formula, theory, remark, result
BH3 + Cl → BH2 + HCl reaction with all species adsorbed on Rh(111), harmonic transition-state theory on optB88-vdW//rev-vdW-DF2, "the same calculation in rev-vdW-DF2 missed its lab check on barriers; probably too high; only an estimate, as no saddle converged", "log10 of the site-normalized forward rate constant in s⁻¹ at unit coverages, 200 °C -0.2; log10 of the site-normalized forward rate constant in s⁻¹ at unit coverages, 300 °C 2.6; log10 of the site-normalized forward rate constant in s⁻¹ at unit coverages, 400 °C 4.6; common logarithm of the rate constant of the back reaction in s⁻¹ per site, at 300 °C and unit coverages 11.3"
the reaction Ti(N(CH3)2)2(CH3)Cl* → Ti(N(CH3)2)2Cl* + CH3* on Al-terminated γ-TiAl(110), harmonic transition-state theory on RPBE//rev-vdW-DF2, -, "log10 of the forward rate constant in s⁻¹ at 200 °C 9.2; log10 of the forward rate constant in s⁻¹ at 300 °C 10.0; log10 of the forward rate constant in s⁻¹ at 400 °C 10.5; common logarithm of the rate constant of the back reaction in s⁻¹ per site, at 300 °C and unit coverages 3.4"